compound	space group	system	experimental value	method	remark	result
tetragonal LaYSc2O6	P4/mmm	-	-	DFT-LDA	-	computed smallest valence-to-conduction band gap at the same k-point 2.488 eV
rhombohedral KLiBi2O6	R32	-2% axial strain in the [1-100] direction	-	DFT (PBEsol)	-	average lateral strain 0.564 %
tetragonal PbHfO3	I4/m	-	-	DFT (PBE)	-	density 8.182 g/cm3; average nearest-neighbor distance 2.030 angstrom; unit-cell parameter a 13.32 angstrom; length of lattice vector c 3.966 angstrom; shortest Pb–X distance (X any atom) 2.250 angstrom
monoclinic CdSnO3	Cm	-	-	r2SCAN meta-GGA	-	shortest Sn–X distance (X any atom) 1.983 angstrom
hexagonal Hf2NCl	P-6m2	-	-	PET-OMat-S (machine-learned potential)	without LO-TO splitting	top zone-centre optical mode 455 cm^-1
alpha-GeTe	R3m	external pressure of 3 GPa	GeTe (R3m) at ambient pressure: optical gap 0.8 eV (crystalline, approximate absorption edge, probably Burstein-shifted above the true gap)	DFT-LDA	-	computed band gap Eg 0.24 eV
tetragonal NiCu3	I4/mmm	-	-	DFT (PBE)	-	average DOS within approximately ±0.2 eV of the Fermi level 0.463 states/eV per atom; avg. Fermi velocity vF 5.563 10⁵ m/s; direction-averaged Drude plasma frequency 5.942 eV; bare in-plane plasma frequency ωp,ab 5.790 eV; intraband plasma frequency ωp (E ∥ c) 6.236 eV; orientationally averaged ρλ figure of merit 8.546 10⁻¹⁶ Ω m²
zinc-blende HfC	F-43m	-	-	r2SCAN meta-GGA	doubtful: it includes the strain energy of another functional's geometry	relative energy (rocksalt phase = 0) 637.1 meV/atom
monoclinic GeSn3Si2N8	C2	-1.5% (001) biaxial strain	-	DFT (PBEsol)	-	average volume per atom 12.0 Å³/atom
trigonal PbCaSb4O12	P-31m	-	-	DFT (PBEsol)	-	average electron effective mass 0.39 m₀
wurtzite GaP	P63mc	-	GaP (zincblende, F-43m): static permittivity 11.1 (300 K)	DFT (PBEsol)	doubtful	static relative permittivity 12.3
hexagonal Ni2InAlO5	P63/mmc	-	-	r2SCAN meta-GGA	-	largest local spin magnetic moment μ_spin 1.630 μ_B
rhombohedral CaMnSSe	R3m	-	-	DFT-LDA	not the ground state	largest local spin magnetic moment μ_spin 4.245 μ_B
orthorhombic SnGe2SiO8	Cmm2	-	-	revPBE	doubtful: it includes the strain energy of another functional's geometry	ΔHf -1.61 eV per atom
Mn2P	P-62m	no spin	-	LAK	-	average DOS within approximately ±0.2 eV of the Fermi level 1.019 states/eV per atom
Bi2Sb2Se3Te3	R3m	-2% uniaxial strain along [1-100]	-	SevenNet-l3i5+D3(BJ) (machine-learned potential)	-	average volume per atom 29.5 Å³/atom
monoclinic MgZn7O8	Pm	-1% axial strain in the [001] direction	-	DFT (PBE)	-	unit-cell parameter a 5.291 angstrom; cell length b 3.300 angstrom; length of lattice vector c 11.24 angstrom; density 5.159 g/cm3; average nearest-neighbor distance 1.993 angstrom; shortest bond length from O to its first coordination sphere 1.979 angstrom
cubic BaZrO3	Pm-3m	+2.4% uniaxial strain along [111]	unstrained BaZrO3 (perovskite, Pm-3m): static permittivity 40 (ceramic)	DFT-LDA	doubtful	static relative permittivity 61.2
hcp Cu	-	+2.4% (11-20) biaxial strain	-	DFT (PBEsol)	without LO-TO splitting	top zone-centre optical mode 233 cm^-1
CdCuO2	R3m	-	-	DFT (PBEsol)	-	average DOS within approximately ±0.2 eV of the Fermi level 0.800 states/eV per atom; avg. Fermi velocity vF 1.837 10⁵ m/s; spin polarization ratio near the Fermi energy -31.81 %; largest local spin magnetic moment μ_spin 0.285 μ_B
orthorhombic Nb5CrSn5	Immm	-	-	DFT (PBE)	-	average volume per atom 20.3 Å³/atom
wurtzite CdSe	-	under uniaxial strain of +3% in the [0001] direction, other dimensions fixed	-	PET-OMAD-S+D3(BJ) (machine-learned potential)	-	E(ε) − E(0) 6.492 meV/atom; uniaxial stress σ (positive in tension) 2.515 GPa
orthorhombic GeHf2O6	C222	external pressure of 1 GPa	-	DFT (PBE)	-	computed band gap Eg 4.49 eV
orthorhombic WVO4	Cmmm	ferromagnetic (010) sheets with alternating magnetization	-	DFT (PBE)	-	density 7.669 g/cm3; average nearest-neighbor distance 1.965 angstrom
WZ AlAs	-	-	AlAs (cubic, F-43m): band gap 2.16 eV (indirect)	HSE06@PBE	-	computed band gap Eg 2.36 eV
InS	-	sheet, on the lattice of InSe	-	DFT (PBEsol)	-	E_vac − E_CBM 4.92 eV
Ge5Si3	P3m1	+1.5% biaxial strain in the (0001) plane	-	Tersoff (force field)	without LO-TO splitting	top zone-centre optical mode 431 cm^-1
MgCu2SiO4	P-3m1	at 6 GPa	-	r2SCAN meta-GGA	-	computed band gap Eg 0.00 eV
orthorhombic MgZnO2	Pmmn	+2.4% axial strain in the [001] direction	Mg0.5Zn0.5O (alloy): band gap 4.5 eV (film)	DFT (PBE)	-	computed band gap Eg 1.74 eV
trigonal InGa3N3As	P3m1	-	-	PET-OMat-S (machine-learned potential)	-	lowest zone-center optical phonon frequency (negative if imaginary) 59.41 cm^-1
hexagonal CaNi5	P6/mmm	-	-	DFT (PBEsol)	-	magnetic moment 0.37 μB per atom
tetragonal HfZrCN	P4/mmm	-	-	DFT (PBEsol)	-	average volume per atom 12.0 Å³/atom